When a Ga atom (neighbours O at 1.79, 1.83, 1.92 and 1.93 Å; nearest metal Zn at 2.93 Å; 2.41 Å from the defect) at interstitial H (charge +1; as a hydroxyl; nearest metals Ga at 2.4 Å, Zn at 2.5 Å, Zn at 2.6 Å, Ga at 2.8 Å and Zn at 3.1 Å) in a-Ga-Zn-O (cation ratio Ga:Zn = 1:2) is calculated with LAK on r2SCAN geometries (remark: such values missed their lab check; a learned potential made the glass), the quadrupole coupling C_Q of ⁷¹Ga is 21.8 MHz and the field-gradient asymmetry η is 0.68.

When the gas-phase dissociative ionization e⁻ + n-C3F7OCF=CF2 → CF3CFCF2OCFCF2⁺ (rearranged) + F + 2 e⁻ (parent molecule: perfluoro(propyl vinyl ether)) is calculated with PBE0-D3(BJ)//ωB97X-D3(BJ) (remark: a ground state's spin is unsure), the thermochemical threshold energy at 0 K is 13.93 eV.

When the gas-phase reaction WOBr → WBr + O is calculated with PBE0-D3(BJ) (remark: not checked against measurements), the reaction enthalpy at 298 K is 700.6 kJ/mol and the reaction entropy at 298 K and 1 bar is 118 J/(mol K).

We ran r2SCAN+rVV10 on Ga,F-codoped t-Hf0.5Zr0.5O2 (P42/nmc) with 6.25% Ga on the cation sublattice and 3.12% F on the anion sublattice (cell and ions relaxed to zero stress, single Hf15Zr15Ga2O62F2 SQS cell) (remark: the tetragonal cell is distorted, and is tetragonal only on average) and found that its effective coordination number of O is 3.2, its mean bond length of O is 2.116 Å, its effective coordination number of F is 2.4 and its mean bond length of F is 2.174 Å.

We ran LDA on polar orthorhombic (Pca21) Hf0.5Zr0.5O2 (clamped to the polar phase's (111) plane at +2% biaxial strain, in its own lowest orientation, one quasi-random Hf16Zr16O64 cell) (remark: not checked against measurements) and found that its shortest edge of the pseudocubic cell is 5.038 Å, its middle edge of the pseudocubic cell is 5.046 Å and its longest edge of the pseudocubic cell is 5.243 Å.

We ran r2SCAN on a freestanding 0.55-nm-diameter nanowire oriented along the [001] direction of TiSi2 (titanium disilicide) (Cmcm, no. 63) (6 atoms per unit cell, composition Ti2Si4) (remark: magnetic here, unlike the bulk, perhaps spuriously) and found that its mean change in bond length on relaxing from the ideal cut is -0.6 % and its largest distance between nuclei across the wire is 4.1 Å.

We ran DD-r2SCAN on B on Si's site next to interstitial Cu in alpha-quartz SiO2 (P3221) (in its lowest form at each charge) (remark: not checked against measurements) and found that its relaxation volume (charge +1, Fermi level at the valence band top) is -10.5 Å³ and its relaxation volume (charge +1, Fermi level at the conduction band bottom) is 10.1 Å³.

When oxygen vacancy (V_O) in a-InGaZnO4 (168-atom supercell, sample 5, EF at the CBM, referenced to ½O2) is calculated with r2SCAN (remark: a learned potential made the glass; not checked against measurements; corrected for the glass's own relaxation), the formation energy at the most stable site (charge +2) is 2.11 eV.

We ran PBEsol on rescaled r2SCAN geometries on F_i in Ti (titanium) (P63/mmc, no. 194) (lowest-energy site, F coordinated by 6 Ti, F from HF with H2 released) (remark: not checked against measurements) and found that its solution energy (without zero-point energy) is -0.75 eV and its solution energy (with zero-point energy from r2SCAN) is -0.80 eV.

We ran DD-RSH-CAM on Nb_Hf in baddeleyite-type hafnia (remark: a charge may not be stable; this method missed its lab check) and found that its lowest stable charge is -2 e.

When O_i in α-aluminum oxide (charge -1, spin 1/2, about C2 symmetry, nucleus: Al with 6 O at 1.86 to 1.99 Å, 2.78 Å from the atom with the most spin, mean of 2 alike) is calculated with PBEsol on HSE06 geometries (remark: this charge is never the stable one), the net spin on the atom (in its Voronoi cell) is -0.001 electrons.

When cation-codoped polar orthorhombic HfO2 containing Al (6.25% of cation sites) and Nb (6.25% of cation sites) (fully relaxed, one Hf28Al2Nb2O64 special quasirandom structure (SQS), single-domain, x_1 along the long axis and x_3 along P, with P referenced to fluorite) is calculated with PBEsol (remark: not checked against measurements), the elastic constant C44 is 85 GPa, the elastic constant C55 is 78 GPa and the elastic constant C66 is 118 GPa.

When [Cu(C4H13N3)(H2O)2]2+ (solvent: water) (square pyramidal, doublet, ligand bound by 3 amine N; ligand, in any protonation state: diethylenetriamine) is calculated with B3LYP-D4/C-PCM with no outer waters, the shortest bond length from Cu to the ligand's amine N is 2.032 Å, the longest bond length from Cu to the ligand's amine N is 2.038 Å, the shortest bond length from Cu to water is 2.067 Å and the longest bond length from Cu to water is 2.293 Å.

We ran RPBE on rescaled rev-vdW-DF2 geometries on one Ta atom filling a single Ni vacancy 3.8 Å beneath the Si-terminated (111) facet of NiSi2 (remark: the same calculation in rev-vdW-DF2 missed its lab check on pure metals; a whole plane shifted sideways, so it may depend on the slab's size) and found that its substitution energy (Ta taken from solid Ta, Ni returned to ferromagnetic solid Ni) is 2.51 eV.

When oxygen vacancy in amorphous mixed Ga–Zn oxide, metal ratio Ga:Zn = 5:1 is calculated with HISS (remark: a learned potential made the glass; not checked against measurements; only 4 of 32 sites gave a value; in r2SCAN it would probably ionise first at some sites), the standard deviation over sites of the lowest single-hop barrier (charge 0, the O about it rearrange, while its electrons stay on the same two metals) is 0.60 eV.

When gas-phase negative ion formation via e⁻ + HSO2 → S(O)H + O⁻ is calculated with PBE0-D3(BJ)//ωB97X-D3(BJ) (remark: not checked against measurements), the thermochemical threshold energy at 0 K is 2.44 eV.

When the gas-phase reaction InCl2(NEtMe) → InHCl2 + MeN=CHMe is calculated with transition-state theory on r2SCAN-D4//PBE0-D3(BJ) (remark: not checked against measurements), the log10 of the high-pressure rate constant in s⁻¹ (200 °C) is -2.1, the log10 of the high-pressure rate constant in s⁻¹ (300 °C) is 0.6 and the log10 of the high-pressure rate constant in s⁻¹ (400 °C) is 2.6.

When the reaction Mo(OH)* → MoO* + H* on Mo/N-terminated β-Mo2N(001) is calculated with rev-vdW-DF2, the O-H distance in the transition state (breaking bond) is 1.33 Å, the magnitude of the transition state's imaginary frequency (rigid slab) is 1277 cm-1, the net Bader charge on the adsorbate in the transition state is -0.11 e and the zero-point correction to the forward barrier is -0.09 eV.

We ran PBEsol on the band of the Si-Si stretch of SiH3 bonded to Si (mixed with the motion of the slab's own bonds; one mode per cell) at the reacting site after the step Si2H6(g) → Si2H5* + H* (at the two atoms of one dimer (bare Si and bare Si)) on H/Si(001)-(2×1) (fully covered apart from the reacting sites) (A_cell = 2.4 nm²) (remark: the product may have lower forms) and found that its harmonic wavenumber is 404 cm-1.

We ran r2SCAN+rVV10 on GeCl4 adsorbed on bare Ir(111) (coverage 0.98 per nm², reacted: split into GeCl3 (on Ir) and Cl (on Ir), 1 Ge-Cl bond opened) (remark: this method missed its lab check; other products may be lower) and found that its reactive adsorption energy from the gas (negative if exothermic) is -2.82 eV.

When La,H-codoped t-ZrO2 (P42/nmc) with 6.25% La on the cation sublattice and 3.12% H on the anion sublattice (cell and ions relaxed to zero stress, single Zr30La2O62H2 SQS cell) is calculated with r2SCAN+rVV10, the volume per cation site is 34.23 Å³.

When the tetragonal P42/nmc phase of ZrO2 with 12.5% Si on cation sites, the dopants filling neighbouring cation planes one after another, planes normal to the polar phase's c axis (Zr28Si4O64 supercell, cell shape and volume relaxed to zero stress) is calculated with PBEsol (remark: not checked against measurements), the shortest edge of the pseudocubic cell is 5.003 Å, the middle edge of the pseudocubic cell is 5.032 Å and the longest edge of the pseudocubic cell is 5.204 Å.

When the elementary step CHCHCHCHCHCH* → CHCHCHCHCHC* + H* on the Al-terminated (110) surface of γ-TiAl is calculated with RPBE//rev-vdW-DF2, the activation barrier from the adsorbed reactant is 0.60 eV.

We ran B2GP-PLYP-D3(BJ)//ωB97X-D3(BJ) on gas-phase negative ion formation via e⁻ + C5F12 → CF3CF2CFCF2CF3 + F⁻ (parent molecule: perfluoropentane) (remark: not checked against measurements) and found that its thermochemical threshold energy at 0 K is 1.36 eV.

We ran ωB97M(2)//PBE0-D3(BJ) on the gas-phase reaction MoCl2(NH2)3 → MoCl2(NH2)2 + NH2 (remark: not checked against measurements) and found that its bond dissociation enthalpy at 298 K is 279.2 kJ/mol.

We ran r2SCAN on an O atom (bonded to 3 In; 2.71 Å from the defect) at interstitial H (charge -1; as a hydroxyl; nearest metals In at 2.7 Å, In at 2.7 Å, In at 2.8 Å, In at 3.0 Å and In at 3.1 Å) in amorphous-phase In2O3 (remark: not checked against measurements; a learned potential made the glass; it may ionize in a larger cell; metals trap two of the electrons, and in HSE06 such forms are almost never as stable as charge +1; without the cell's charged background, about 0.2 eV higher per unit of positive charge; with the core hole its sign may differ) and found that its initial-state O 1s binding-energy shift (relative to its element's mean in the defect-free film) is -0.57 eV and its initial-state O 1s binding-energy shift (relative to the same atom without the defect) is 0.03 eV.

When the etch step HBr(g) → Br (on 1 Ti) + H (on 1 O) (HBr splitting its H-Br bond, starting over Ti and O) on clean (001) surface of anatase TiO2 (A = 1.28 nm² per surface cell) is calculated with r2SCAN+rVV10, the zero-point correction to the reaction energy (from the separated reactants to the product) is 0.13 eV.

We ran r2SCAN on an In atom (neighbours O at 2.06, 2.11, 2.27 and 2.46 Å; H at 1.70 Å; nearest metal Ga at 3.28 Å; 1.7 Å from the defect) at an O vacancy holding one H (charge -1; as H on metal; the missing O was bonded to 3 In and 1 Ga; nearest metals Ga at 1.6 Å, In at 2.2 Å, In at 2.4 Å, In at 2.5 Å and Ga at 3.4 Å) in a-InGaZnO (In:Ga:Zn = 2:1:2) (remark: not checked against measurements; a learned potential made the glass; it may ionize in a larger cell; metals trap two of the electrons, and in HSE06 such forms are almost never as stable as charge +1; includes a lasting rearrangement of the glass; without the cell's charged background, about 0.2 eV higher per unit of positive charge; with the core hole its sign may differ) and found that its initial-state In 1s binding-energy shift (relative to its element's mean in the defect-free film) is 0.00 eV and its initial-state In 1s binding-energy shift (relative to the same atom without the defect) is -0.35 eV.

We ran r2SCAN+rVV10 on rescaled r2SCAN geometries on helium trapped by the ruthenium vacancy in RuAl (ruthenium aluminide) (Pm-3m, no. 221) (8 Al and 6 Ru around He, counting the energy to form the vacancy, He dissolved from its own gas, removed Ru placed in a pure Ru reservoir) (remark: not checked against measurements) and found that its solution energy (without zero-point energy) is 3.42 eV and its solution energy (with zero-point energy from r2SCAN) is 3.50 eV.

We ran scalar-relativistic MP2 on an isolated neutral Rh–Lu atom pair (lowest electronic state found, head-on collision, vs. center-of-mass energy) (remark: not checked against measurements; less sure, as one determinant describes the pair poorly) and found that its distance of closest approach (at 30 eV) is 1.353 Å, its distance of closest approach (at 100 eV) is 1.138 Å and its distance of closest approach (at 300 eV) is 0.931 Å.

When Mo adatom (single) on Mo(110), top layer Mo_3Ga in composition is calculated with PBEsol (remark: the same calculation in r2SCAN+rVV10 missed its lab check on metal adatoms; the added element's arrangement is assumed), the adsorption energy from the free atom (negative if bound) is -5.553 eV.

When a nearest-neighbor H_i–P_Si pair in 3C-silicon carbide (F-43m, no. 216) (most favourable atomic arrangement for each defect charge) is calculated with HSE06 (remark: the pair may not be bound; not checked against measurements), the relaxation volume (charge +2, Fermi level at the valence band top) is -0.3 Å³, the relaxation volume (charge +2, Fermi level at the conduction band bottom) is -1.1 Å³, the slope of the formation energy with tensile biaxial strain in the (001) plane (charge +2, Fermi level at the valence band top, minimum over orientations) is -4 meV/%, the slope of the formation energy with tensile biaxial strain in the (001) plane (charge +2, Fermi level at the valence band top, maximum over orientations) is 26 meV/%, the slope of the formation energy with tensile strain under uniaxial stress along [110] (charge +2, Fermi level at the valence band top, minimum over orientations) is -23 meV/% and the slope of the formation energy with tensile strain under uniaxial stress along [110] (charge +2, Fermi level at the valence band top, maximum over orientations) is 29 meV/%.